Simulation summary

Crystal	System	Theory	Remark	Result
reaction Ir(cod)(Cp)* → Ir(Cp)* + cod* on Ir(100)	cod: 1,5-cyclooctadiene	rev-vdW-DF2	this method missed its lab check; only an estimate, as no saddle converged	activation barrier from the adsorbed reactant 3.10 eV; energy of the transition state relative to the gas-phase reactant 1.32 eV
the reaction Rh(acac)(cod)* → Rh(cod)* + acac* on Rh(211) precovered with 11.2 H per nm²	1.78 nm² cell, acac: acetylacetonate, cod: 1,5-cyclooctadiene	RPBE//rev-vdW-DF2	only an estimate, as no saddle converged; the reactant is unbound in this method, so this means little; the top lies below the separated reactants or products	activation barrier from the adsorbed reactant -0.48 eV
Al(iPr-amd)(CH3)* → Al(CH3)* + iPr-amd* on the Al-terminated NiAl(100) surface	iPr-amd: N,N'-diisopropylacetamidinate	optB88-vdW//rev-vdW-DF2	the same calculation in rev-vdW-DF2 missed its lab check; DFT didn't follow the whole path	activation barrier from the adsorbed reactant 0.98 eV
dissociation step *Mo(CH2CHCHCH2)(CH2CHCCH2) → *Mo(CH2CHCHCH2) + *CH2CHCCH2 on the (110) facet of Mo	-	rev-vdW-DF2	this method missed its lab check	activation barrier from the adsorbed reactant 0.72 eV
reaction WCl6* → WCl5* + Cl* on Si-terminated tetragonal WSi2(112) precovered with 3.2 N(CH3)2 per nm²	1.24 nm² cell	optB88-vdW//rev-vdW-DF2	the same calculation in rev-vdW-DF2 missed its lab check on clean surfaces' barriers; it may split as it lands	activation barrier from the adsorbed reactant 0.06 eV
CO* → C* + O* on Si-terminated NiSi2(111) with 15.6 Si/nm² preadsorbed	1.15 nm² cell	r2SCAN+rVV10//rev-vdW-DF2	the same calculation in rev-vdW-DF2 missed its lab check on clean surfaces' barriers; the barrier may be too high, as the path starts above the reactants' lowest state; the surface itself rearranges	activation barrier from the adsorbed reactant 0.89 eV; energy of the transition state relative to the gas-phase reactant 0.77 eV
C2H5* dissociation to C2H4* + H* on the (110) face of Al-terminated D0₂₃ (ZrAl3-type) ZrAl3	-	rev-vdW-DF2	this method missed its lab check	activation barrier from the adsorbed reactant 1.21 eV
the reaction Al(EtCp)(CH3)2* → Al(EtCp)(CH3)* + CH3* on Al-terminated Ni2Al3(10-11)	-	RPBE//rev-vdW-DF2	an adsorbate's ring lies on the surface, and has nearly left its metal; the saddle has no imaginary mode on a rigid slab; the saddle is mainly another motion than the bond's breaking; further bonds break past the saddle	activation barrier from the adsorbed reactant 0.18 eV
the reaction Ru(cyclo[CH2CHCHCHCHCH])* → Ru* + cyclo[CH2CHCHCHCHCH]* on Ru(0001) precovered with 3.9 CO per nm²	1.02 nm² cell	optB88-vdW//rev-vdW-DF2	the same calculation in rev-vdW-DF2 missed its lab check on clean surfaces' barriers; DFT didn't follow the whole path	activation barrier from the adsorbed reactant 0.94 eV; reverse activation barrier from the separately adsorbed products 1.26 eV
reaction Al(EtCp)(CH3)* → Al(CH3)* + (EtCp)* on Al/Ru-terminated RuAl(110)	-	RPBE//rev-vdW-DF2	an adsorbate's ring lies on the surface, and has nearly left its metal	activation barrier from the adsorbed reactant 0.06 eV
reaction Mo(cyclo[CCHCHCHCH])* → Mo* + cyclo[CCHCHCHCH]* on Mo/Si-terminated tetragonal MoSi2(110)	-	rev-vdW-DF2	this method missed its lab check; DFT didn't follow the whole path	activation barrier from the adsorbed reactant 1.90 eV
fragmentation of surface-bound Co(CO)3(NO) into Co(CO)3 and NO adsorbates on Si-terminated CoSi2(111) after preadsorption of 5.4 × 10¹⁴ Co atoms/cm²	1.12 nm² cell	rev-vdW-DF2	this method missed its lab check on clean surfaces' barriers; an adsorbed state may be short-lived; it may split as it lands	activation barrier from the adsorbed reactant 0.75 eV
the reaction Ni(CH2CHCH2)2* → Ni(CH2CHCH2)(CH2CCH2)* + H* on Ni-terminated δ-Ni2Si(100) (axes b < a < c) precovered with 5.7 Cl per nm²	1.05 nm² cell	optB88-vdW//rev-vdW-DF2	the same calculation in rev-vdW-DF2 missed its lab check on clean surfaces' barriers; the layer rearranges into a higher form than its reference, and a lower one may exist; DFT didn't follow the whole path	activation barrier from the adsorbed reactant 1.14 eV; energy of the transition state relative to the gas-phase reactant -0.56 eV
dissociation step *Si(CH3)3(OH) → *Si(CH3)2(OH) + *CH3 on the (110) facet of W	-	optB88-vdW//rev-vdW-DF2	the same calculation in rev-vdW-DF2 missed its lab check	activation barrier from the adsorbed reactant 0.93 eV; energy of the transition state relative to the gas-phase reactant -0.20 eV
reaction Al(CH3)* → Al* + CH3* on Al/Cu-terminated η2-CuAl(001) (axes b < c < a)	-	optB88-vdW//rev-vdW-DF2	the same calculation in rev-vdW-DF2 missed its lab check	activation barrier from the adsorbed reactant 0.39 eV
the reaction AlH(CH3)I* → AlH(CH3)* + I* on Al/Cu-terminated θ-CuAl2(101)	-	optB88-vdW//rev-vdW-DF2	the same calculation in rev-vdW-DF2 missed its lab check; the saddle has no imaginary mode on a rigid slab	activation barrier from the adsorbed reactant 0.04 eV; energy of the transition state relative to the gas-phase reactant -1.59 eV